With HISS, we obtain for Ni2Cu [No. 164] a total magnetic moment per atom of 0.72 μB/atom. With DFT-r2SCAN, we obtain for Ti4TaRh3 [P4/mmm] (on the lattice of Ti4TaCu3) a density of states within about 0.2 eV of the Fermi energy of 0.964 states/eV per atom. With r²SCAN+rVV10, we obtain for CaMg2Sb2 [P-3m1] (+1% uniaxial strain along [11-20]) a theoretical electronic band gap of 1.06 eV. With HSEsol, we obtain for MnPSe4 [No. 2] a total magnetic moment per atom of 0.41 μB/atom.